optB88-vdW run on SrCo₂ZrO₆ (#123), at a pressure of 6 GPa finished: theoretical band-gap energy = 0.00 eV